Computed values

In4AsN3 (Pm-3m) by PET-OMAD-S (machine-learned potential) => ΔE<sub>f</sub> 0.5 eV per atom
ordered Ba<sub>0.75</sub>Sr<sub>0.25</sub> (Fm-3m) by PBE => ΔE<sub>f</sub> 0.0 eV per atom
ordered LaMg<sub>1.5</sub>Cd<sub>2.5</sub> (Amm2) by PBEsol => ΔE<sub>f</sub> -0.2 eV per atom
α-quartz-type GaAsO4 (P3121) by LDA => ΔE<sub>f</sub> -1.8 eV per atom; vs measured: formation enthalpy -240.6 kcal/mol (298 K)
ordered AuBr<sub>0.75</sub>Cl<sub>0.25</sub> (Imm2) by PBE+D3(BJ) => ΔE<sub>f</sub> -0.2 eV per atom
AgCuS (silver copper sulfide) (Pnma) by PBEsol => ΔE<sub>f</sub> -0.1 eV per atom
Cd2ZnTe3 (Cc) by PBEsol => ΔE<sub>f</sub> -0.4 eV per atom
Ag2ReTcO8 (I-4) by PBE (remark: doubtful) => ΔE<sub>f</sub> -1.2 eV per atom
ordered Zr<sub>0.5</sub>Ti<sub>0.5</sub>Si<sub>2</sub> (C2/m) by PET-OMat-S (machine-learned potential) => ΔE<sub>f</sub> -0.6 eV per atom
AgReO<sub>4</sub> (silver perrhenate) (I4<sub>1</sub>/a) by LDA (remark: doubtful: it includes the strain energy of another functional's geometry) => ΔE<sub>f</sub> -1.5 eV per atom; vs measured: formation enthalpy -736.38 kJ/mol, or -1.272 eV/atom
MgSn3O4 (Pmm2) by SevenNet-l3i5+D3(BJ) (machine-learned potential) => ΔE<sub>f</sub> -1.6 eV per atom
Si2GeN4 (Fd-3m) by revPBE+D3 (remark: doubtful: it includes the strain energy of another functional's geometry) => ΔE<sub>f</sub> -0.6 eV per atom